Simulation summary

Task: estimate the RPBE//rev-vdW-DF2 result for the reaction MoO2Br2* → MoOBr2* + O* on Mo(110) precovered with 10.7 NH per nm² (1.12 nm² cell) (remark: the layer rearranges into a higher form than its reference, and a lower one may exist; no saddle, and the path may rise further).
Answer: proposed-path barrier height above the adsorbed initial state 0.95 eV and E<sub>max</sub> of the proposed path vs. gas-phase reactant -0.14 eV